ωB97M-V/SMD//B3LYP-D4 with no outer waters gives the dication [Cr(C₃H₃O₄)(H₂O)₄]²⁺ in water (octahedral, quartet, ligand bound by 2 carboxyl O, protonated at carboxyl O; ligand, in any protonation state: malonate) a smallest Wiberg bond index for carboxy O atoms bound to Cr of 0.38, a highest WBI among the bonds from Cr to the ligand's carboxyl O atoms of 0.52, a lowest Cr–O(H2O) WBI of 0.31 and a WBI_max(Cr–OH₂) of 0.35.